Simulation summary

DFT-PBEsol gives BaFNaS (P4/nmm) (under uniaxial strain of +2.4% in the [001] direction) a lowest zone-center optical phonon frequency (negative if imaginary) of 68.27 cm^-1, a mean clamped-ion dielectric constant of 3.801, a long-wavelength index of refraction (isotropic average) of 1.950 and a birefringence (ne − no) of -0.078.

DFT-PBEsol predicts that AgAu₂Ga (R3̄m) has a lowest zone-center optical phonon frequency (negative if imaginary) of 40.05 cm^-1.

DFT-r2SCAN gives Bi₃In₄P (P4̄3m) a lowest zone-center optical phonon frequency (negative if imaginary) of 29.25 cm^-1.

DFT-HSE06 predicts that GaLaSi₂ (P3̄m1) has a lowest zone-center optical phonon frequency (negative if imaginary) of 64.48 cm^-1.

DFT-r2SCAN predicts that As₃B₄In₂Sb₃ (P3m1) has a lowest zone-center optical phonon frequency (negative if imaginary) of 31.11 cm^-1.

DFT-PBEsol gives GaLaNi₄ (Cmmm) a lowest zone-center optical phonon frequency (negative if imaginary) of 97.65 cm^-1, an EPC constant λ of 0.152 and an electronic mean free path at room temperature of 11.96 nm.

DFT-r2SCAN gives MgSc₈ZnZr₂ (I4/mmm) a lowest zone-center optical phonon frequency (negative if imaginary) of 80.94 cm^-1.

DFT-HSE06 predicts that AlGeSb (P3̄m1) has a lowest zone-center optical phonon frequency (negative if imaginary) of 47.82 cm^-1.